First-principles data

gaseous SiH(NH2)2, name: diamidohydridosilicon; binary-encounter-Bethe (BEB) theory on Hartree-Fock orbitals with an ωB97M-V threshold (remark: this method missed its lab check); peak total electron-impact ionization cross section: 8.86 Å²
gaseous GaMe2(SiCl3), name: dimethyl(trichlorosilyl)gallium; binary-encounter-Bethe (BEB) theory on Hartree-Fock orbitals with an ωB97M-V threshold (remark: this method missed its lab check); peak total electron-impact ionization cross section: 20.4 Å²
gaseous CF3CH=CHCF3, name: (E)-1,1,1,4,4,4-hexafluoro-2-butene; binary-encounter-Bethe (BEB) theory on G0W0 levels//ωB97X-D3(BJ) (remark: this method missed its lab check); peak total electron-impact ionization cross section: 13.6 Å²
gaseous BMe2(NEtMe), name: (ethylmethylamino)dimethylborane; binary-encounter-Bethe (BEB) theory on Hartree-Fock orbitals with an ωB97M-V threshold (remark: this method missed its lab check); peak total electron-impact ionization cross section: 17.9 Å²
gaseous BMeBr, name: bromo(methyl)boron; binary-encounter-Bethe (BEB) theory on Hartree-Fock orbitals with an ωB97M-V threshold (remark: this method missed its lab check); peak total electron-impact ionization cross section: 8.92 Å²
gaseous ReO2(OMe), name: methoxodioxorhenium; binary-encounter-Bethe (BEB) theory on G0W0 levels//ωB97X-D3(BJ) (remark: not checked against measurements); peak total electron-impact ionization cross section: 12.5 Å²; electron energy at the peak of the ionization cross section: 86 eV
gaseous SeCl(NMe2), name: chloro(dimethylamido)selenium; binary-encounter-Bethe (BEB) theory on G0W0 levels//ωB97X-D3(BJ) (remark: this method missed its lab check); peak total electron-impact ionization cross section: 16.2 Å²
gaseous Co(allyl)(CO), name: (allyl)(carbonyl)cobalt; binary-encounter-Bethe (BEB) theory on G0W0 levels//ωB97X-D3(BJ) (remark: not checked against measurements); peak total electron-impact ionization cross section: 15.5 Å²; electron energy at the peak of the ionization cross section: 85 eV
gaseous Sb(vinyl), name: vinylantimony; binary-encounter-Bethe (BEB) theory on G0W0 levels//ωB97X-D3(BJ) (remark: this method missed its lab check); peak total electron-impact ionization cross section: 10.5 Å²
gaseous SiHBrI, name: bromoiodosilyl radical; binary-encounter-Bethe (BEB) theory on Hartree-Fock orbitals with an ωB97M-V threshold (remark: this method missed its lab check); peak total electron-impact ionization cross section: 12.7 Å²
gaseous GaH3(SMe2), name: (dimethyl sulfide)trihydridogallium; binary-encounter-Bethe (BEB) theory on G0W0 levels//ωB97X-D3(BJ) (remark: this method missed its lab check); peak total electron-impact ionization cross section: 14.5 Å²
gaseous Mo(CO)5(PH3), name: pentacarbonyl(phosphine)molybdenum; binary-encounter-Bethe (BEB) theory on G0W0 levels//ωB97X-D3(BJ) (remark: not checked against measurements); peak total electron-impact ionization cross section: 26.2 Å²; electron energy at the peak of the ionization cross section: 80 eV
gaseous BH2(tBu), name: (tert-butyl)borane; binary-encounter-Bethe (BEB) theory on Hartree-Fock orbitals with an ωB97M-V threshold (remark: this method missed its lab check); peak total electron-impact ionization cross section: 13.3 Å²